Calculations on GeClF (P212121) with r2SCAN+rVV10 yield a heat of formation of -1.58 eV atom⁻¹. With DFT (r2SCAN), we obtain for SrYS2 (R-3m) a heat of formation of -2.35 eV atom⁻¹. Calculations on MgZnGe (P4/nmm) with r2SCAN+rVV10 yield a heat of formation of -0.12 eV atom⁻¹. With DFT (r2SCAN), we obtain for PaPtP (Cc) a heat of formation of -1.23 eV atom⁻¹. With DFT (r2SCAN), we obtain for InTa2S4 (Cm) a heat of formation of -1.10 eV atom⁻¹. Calculations on C3SeCl (P2/c) with r2SCAN+D4 yield a heat of formation of 0.23 eV atom⁻¹. Calculations on ScMgCuP2 (P3m1) with DFT (r2SCAN) yield a heat of formation of -0.96 eV atom⁻¹. Calculations on HgPdCl6 (R-3) with r2SCAN+rVV10 yield a heat of formation of -0.65 eV atom⁻¹. Calculations on ScAuGe (F-43m) with DFT (r2SCAN) yield a heat of formation of -0.78 eV atom⁻¹. With r2SCAN+rVV10, we obtain for Ca2InTe2I3 (P3m1) a heat of formation of -1.39 eV atom⁻¹. Calculations on In4Sn (R-3m) with r2SCAN+rVV10 yield a heat of formation of 0.04 eV atom⁻¹. Calculations on LiAsH2 (C2) with r2SCAN+rVV10 yield a heat of formation of -0.15 eV atom⁻¹. With r2SCAN+rVV10, we obtain for YCuOSe (P4/nmm) a heat of formation of -2.22 eV atom⁻¹. With r2SCAN+rVV10, we obtain for BiThTe (Immm) a heat of formation of -1.07 eV atom⁻¹. With DFT (r2SCAN), we obtain for NaCdAs (Pnma) a heat of formation of -0.51 eV atom⁻¹. With optB86b-vdW, we obtain for PbGeBr2Cl2 (Pm) a heat of formation of -0.93 eV atom⁻¹.